Simulation summary

InSn2Sb (space group Pmmn), start: HSE06; G0W0 from HSE06 with spin-orbit coupling; margin of the class by G0W0: 0.19 eV; inversion energy by G0W0 (negative if inverted): -0.19 eV; lasting inversion energy by G0W0: -0.19 eV
Ni2Ge3O6(CO3)2 (space group C2/m); HSE06; net magnetic moment: 0.0 μB per atom
MnNb8O7 (space group P4/mmm); r2SCAN; shear modulus: 130 GPa; Young's modulus: 332 GPa
Ti4O (space group Cmce, no. 64); PBEsol; net magnetic moment: 0.0 μB per atom
Cr2Sn2S5 (space group Pnma, no. 62); HSE06+D3; largest atomic moment: 2.82 μB; magnetisation: 0.00 T; lead of parallel spins over the best other order: -17 meV per magnetic atom
rubidium auride (RbAu) (space group Cmcm, no. 63), (001)-oriented surface; r2SCAN; surface energy: 0.2 J/m²
GdZn3O4 (space group P-1, no. 2); r2SCAN; largest atomic moment: 6.87 μB; magnetisation: 0.00 T; lead of parallel spins over the best other order: -4 meV per magnetic atom
(201)-oriented Cs3SI surface (space group P4/nmm, no. 129); r2SCAN; surface energy: 0.1 J/m²
copper metasilicate (CuSiO3) (space group Pmma, no. 51); r2SCAN+U; net magnetic moment: 0.0 μB per atom
Ti4GeN3 (space group P6_3/mmc, no. 194); r2SCAN; logarithmic mean energy of the phonons that couple in r2SCAN: 31.9 meV; London penetration depth without defects in r2SCAN: 57 nm; coherence length without defects in r2SCAN: 105 nm; spread of the superconducting gap over the Fermi surface in r2SCAN: 49 %; product of λ and the phonons' mean square energy in r2SCAN: 917 meV²
(010)-oriented Rb7Cu6O13 surface (space group Cmcm, no. 63); r2SCAN+U; surface energy: 0.1 J/m²
FePt6Cu (space group Fm-3m, no. 225); r2SCAN; formation energy: -0.2 eV per atom
Al3O4 (space group C2/m, no. 12); r2SCAN; density: 3.47 g/cm³; energy above competing phases: 76 meV/atom; cohesive energy: 6.24 eV/atom; states at Fermi level: 0.02 per eV per atom
(021)-oriented BiCr2O5 surface (space group P2_1/c, no. 14); r2SCAN (remark: may be polar); surface energy: 1.1 J/m²
Th2WSiN6 (space group R-3, no. 148); r2SCAN; formation energy: -1.3 eV per atom
FeIn2VO6 (space group Pca2_1, no. 29); r2SCAN+U; formation energy: -2.0 eV per atom